NbVO<sub>3</sub>(OH) [Cc] by r2SCAN+rVV10 => largest atomic magnetic moment 1.91 μB, ferromagnetic stabilization energy relative to the lowest competing magnetic order 6.8 meV per magnetic atom
Ba3Co(CN)3 [P63/m] by PBE => magnetization M 0.00 μ_B/atom
MgRhGa intermetallic [P4/nmm] by PBEsol => magnetization M 0.00 μ_B/atom
scandium indium oxide (ScInO<sub>3</sub>) [R-3] by r2SCAN => high-frequency dielectric constant 4.32, frequency of the softest optical mode at the Brillouin-zone center 143 cm^-1, max. Gamma-point phonon frequency (incl. LO/TO splitting) 672 cm^-1
Ga<sub>5</sub>As<sub>3</sub>Te<sub>3</sub> [P1] by PBE => magnetization M 0.00 μ_B/atom
CuNi4O5 [I4/m] by r2SCAN+U => largest atomic magnetic moment 1.71 μB, J<sub>s</sub> 1.13 T
rubidium lutetium fluoride (RbLuF<sub>4</sub>) [P-3m1] by HSE06 => magnetization M 0.00 μ_B/atom
NaCoFeO3 [Cc] by r2SCAN => largest atomic magnetic moment 3.52 μB, J<sub>s</sub> 0.00 T, ferromagnetic stabilization energy relative to the lowest competing magnetic order -202 meV per magnetic atom
RbBaCl3 [Pnma] by PBE => average volume per atom 34.7 Å³/atom
CaB2S4 [I-4] by r2SCAN => average volume per atom 17.9 Å³/atom
niobium manganese iron boride (Nb<sub>2</sub>Mn<sub>2</sub>FeB<sub>2</sub>) [Pmmn] by r2SCAN => largest atomic magnetic moment 3.78 μB, J<sub>s</sub> 0.00 T, magnitude of the spin polarisation P at the Fermi energy 0.0 %, ferromagnetic stabilization energy relative to the lowest competing magnetic order -193 meV per magnetic atom
PbNd2O2 [I4/mmm] by r2SCAN (remark: 4f moments left out) => magnetization M 0.00 μ_B/atom
K2ThIrO6 [Fm-3m] by r2SCAN => average volume per atom 14.9 Å³/atom
WGa<sub>4</sub> intermetallic [Im-3m] by r2SCAN => incompressibility 105 GPa
vanadium bromide (VBr<sub>2</sub>) [P-3m1] by HSE06 => spin-alignment-induced bandgap narrowing in HSE06 0.25 eV, E<sub>g</sub> (HSE06, FM) 3.78 eV
lanthanum rhodium hydride (LaRh<sub>2</sub>H<sub>4</sub>) [I4<sub>1</sub>/a] by r2SCAN => magnetization M 0.00 μ_B/atom
SrSO<sub>4</sub> [Pmn2<sub>1</sub>] by HSE06 => computed minimum direct energy gap 8.01 eV
platinum tin telluride (PtSnTe) [P2<sub>1</sub>3] by r2SCAN => average volume per atom 23.4 Å³/atom
lanthanum chromium tantalum oxide (La<sub>3</sub>Cr<sub>2</sub>Ta<sub>2</sub>O<sub>12</sub>) [P1] by PBE => magnetization M 0.26 μ_B/atom
rubidium gold selenide (RbAuSe<sub>2</sub>) [P4/mbm] by r2SCAN+rVV10 => formation energy from the elements -0.69 eV atom⁻¹
zinc manganese fluoride (ZnMnF<sub>4</sub>) [Cmmm] by r2SCAN+U => computed minimum direct energy gap 3.05 eV
C2PN3Cl4 [Cmcm] by r2SCAN+D4 => crystal density 2.04 g/cm3, energy above the convex hull of competing phases 156 meV per atom
Gd<sub>2</sub>HfOs<sub>6</sub> intermetallic [R-3m] by r2SCAN => average volume per atom 17.6 Å³/atom
Mo2TeBr5 [C2/m] by r2SCAN+D4 => magnetization M 0.00 μ_B/atom